Computed values

cubic Mo₃Si [Pm-3n], P at the Si position / LAK + defect scattering theory (remark: not checked against measurements) / Δρ0/c in the dilute limit 0.455 μΩ cm per at.%
(110) surface of molybdenum with a 2×1 superstructure of oxygen in threefold hollows at half-monolayer coverage, C atom (bonded to H and 2 C, and to Mo of the surface) of intact adsorbed (benzene)(1,3-cyclohexadiene)ruthenium, coverage = 0.89/nm2 / r²SCAN ΔSCF on r²SCAN+rVV10 geometries (remark: not checked against measurements; partly dissociated, with a bond stretched by over 18%; at best metastable, as a reacted form is lower) / core-level C 1s binding-energy shift (relative to C bonded to H, 2 C and Ru in gaseous Ru(C6H6)(chd), 1.41, 1.42 and 2.24 Å from its heavy neighbours, after adding the adsorbate-free surface's work function) -1.28 eV / initial-state part of the C 1s shift (relative to C bonded to H, 2 C and Ru in gaseous Ru(C6H6)(chd), 1.41, 1.42 and 2.24 Å from its heavy neighbours, after adding the adsorbate-free surface's work function) 1.28 eV / final-state (screening) part of the C 1s shift (relative to C bonded to H, 2 C and Ru in gaseous Ru(C6H6)(chd), 1.41, 1.42 and 2.24 Å from its heavy neighbours, after adding the adsorbate-free surface's work function) -2.56 eV
amorphous mixed oxide of indium, gallium and zinc in the atomic proportions 1:1:4, O atom (bonded to 1 In, 1 Ga and 2 Zn; 3.74 Å from the defect) at interstitial H (charge -1; as a hydroxyl; nearest metals Ga at 2.5 Å, In at 2.5 Å, In at 2.6 Å, In at 2.7 Å and Zn at 2.8 Å) / r2SCAN (remark: such values missed their lab check; a learned potential made the glass; it may ionize in a larger cell; metals trap two of the electrons, and in HSE06 such forms are almost never as stable as charge +1; includes a lasting rearrangement of the glass; the sign means little, as η is near 1) / ¹⁷O quadrupole coupling C_Q (eQV_zz/h) 2.89 MHz / electric-field-gradient (EFG) asymmetry η 0.93
the reaction Al(CH3)2Cl2* + RuCl(CO)3* → Ru(CH3)Cl(CO)3* + Al(CH3)Cl2* on Al-terminated RuAl(100) / r²SCAN+rVV10//rev-vdW-DF2 (remark: the same calculation in rev-vdW-DF2 missed its lab check) / activation energy Ea (reference: reactants adsorbed separately) 2.15 eV
Si(100)-(2×1) surface with all dimers doubly occupied by Cl (one per dimer atom), one impact of a neutral 50 eV Ar atom, incident at 55° from the normal, on a line that passes 1.76 Å from Cl 1.9 Å above the top and 0.50 Å from Cl 1.9 Å above the top, slab at 0 K, depths below the host's highest atom, negative above it / r²SCAN molecular dynamics (remark: one trajectory, not a mean) / depth of the incident particle at 0.8 fs -5.17 angstrom / depth of the incident particle at 5 fs -4.80 angstrom / depth of the incident particle at 9.2 fs -4.42 angstrom / depth of the incident particle at 13.4 fs -4.06 angstrom / depth of the incident particle at 17.8 fs -3.72 angstrom / depth of the incident particle at 22.2 fs -3.42 angstrom
SiO₂(101) (α-cristobalite, single SiOH: 4.9 nm⁻²), C atom (in C7H9O2Si; bonded to H and 2 C; one of 5 alike) of the adsorbed product of the step O-SiPh(OMe)2* + H2O → O-SiPh(OH)(OMe)* + MeOH (earlier: SiPh(OMe)3 binds at O-H and loses OMe as MeOH), coverage = 0.61/nm2 / r²SCAN+rVV10 (remark: the product may have lower forms) / d_C-H 1.08 angstrom / length of the C–C bond 1.39 angstrom / height above the topmost non-hydrogen atom of the adsorbate-free surface 3.9 angstrom
polar orthorhombic (Pca21) ZrO₂, biaxially strained (-3%) (111) film, monodomain state, direction 1 the long axis and direction 3 the polar axis, with P measured from fluorite / r2SCAN (remark: not checked against measurements) / elastic stiffness C11 430 GPa / elastic stiffness C22 406 GPa / elastic stiffness C33 376 GPa / elastic stiffness C23 134 GPa / elastic stiffness C13 137 GPa / elastic stiffness C12 183 GPa
bare Ru(0001), band of the up-and-down vibration of H bonded to three Ru (one mode per cell) at the reacting site after the step aniline → NHPh* + H* (aniline dissociates at a bond to H), 1.0 nm² cell / rev-vdW-DF2 (remark: such values missed their lab check in r2SCAN+rVV10; the product may have lower forms) / harmonic vibrational wavenumber ν̃ 1119 cm^-1